Calculated properties

formula & space group & method & C33 [GPa] & C44 [GPa] & VRH Poisson's ratio & longitudinal wave speed cL in a polycrystal [km/s] & transverse wave speed cT in a polycrystalline solid [km/s] & Debye characteristic temperature from elastic data [K] \\
\hline
LiCuSO4 & I-4 & PBEsol & 80.58 & 20.13 & 0.379 & 4.769 & 2.102 & 308.3 \\